First-principles data

We ran ωB97M-V without VV10//ωB97X-D3(BJ) on gaseous AlH2(vinyl) (name: dihydrido(vinyl)aluminium) and found that its dipole moment μ is 0.82 D.
When gaseous W(NH2)6 is calculated with PBE0-D3(BJ), the molecular dipole moment is 0.00 D, the ε_HOMO is -6.32 eV, the calculated E_gap (HOMO-LUMO) is 5.04 eV, the zero-point energy (ZPE) is 416.3 kJ mol⁻¹, the S° at T = 298 K is 408 J/(mol K) and the harmonic wavenumber of the strongest infrared band is 507 cm⁻¹.
We ran ωB97M-V without VV10//ωB97X-D3(BJ) on gaseous CH2(SiH3)2 (name: 1,3-disilapropane) and found that its dipole moment μ is 0.89 D and its orientationally averaged static electronic polarizability is 10.2 Å3.
When an isolated pair of neutral Co and Sn atoms (lowest electronic state found, positive if the Sn end is positive) is calculated with scalar-relativistic r2SCAN, the dipole at 2.2 Å internuclear separation is -0.81 D.
We ran ωB97X-D3(BJ) on gaseous EtCpH (EtCpH: 1-ethylcyclopentadiene) and found that its μ is 0.76 D.
When gaseous RhCp(CO)(PH3) (name: carbonyl(cyclopentadienyl)(phosphine)rhodium) is calculated with ωB97M-V without VV10//ωB97X-D3(BJ), the dipole moment μ is 2.36 D.
We ran ωB97M-V without VV10//ωB97X-D3(BJ) on gaseous Si(nBu)F3 (name: butyltrifluorosilane) and found that its dipole moment μ is 2.72 D.
We ran PBE0-D3(BJ) on gaseous Sc(allyl)3 and found that its molecular dipole moment is 0.28 D, its ε_HOMO is -5.79 eV, its calculated E_gap (HOMO-LUMO) is 4.38 eV, its zero-point energy (ZPE) is 543.4 kJ mol⁻¹, its S° at T = 298 K is 472 J/(mol K) and its harmonic wavenumber of the strongest infrared band is 1590 cm⁻¹.
We ran ωB97M-V without VV10//ωB97X-D3(BJ) on gaseous AsH (name: arsenic monohydride) and found that its dipole moment μ is 0.09 D.
We ran scalar-relativistic r2SCAN on a two-atom system of uncharged Cr and Sb in free space (lowest electronic state found, positive when Sb carries the partial positive charge) and found that its dipole at 0.7 Å internuclear separation is 0.77 D, its dipole at 0.8 Å internuclear separation is -2.81 D, its dipole at 0.9 Å internuclear separation is -3.49 D, its dipole at 1 Å internuclear separation is -3.43 D, its dipole at 1.1 Å internuclear separation is -2.43 D and its dipole at 1.2 Å internuclear separation is -1.38 D.
We ran PBE0-D3(BJ) on gaseous SnCl3(OtBu) and found that its molecular dipole moment is 2.66 D, its ε_HOMO is -8.51 eV, its calculated E_gap (HOMO-LUMO) is 5.91 eV, its zero-point energy (ZPE) is 339.5 kJ mol⁻¹, its S° at T = 298 K is 486 J/(mol K) and its harmonic wavenumber of the strongest infrared band is 966 cm⁻¹.
We ran ωB97M-V without VV10//ωB97X-D3(BJ) on gaseous Mo(NtBu)F2 (name: (tert-butylimido)difluoromolybdenum) and found that its dipole moment μ is 3.59 D.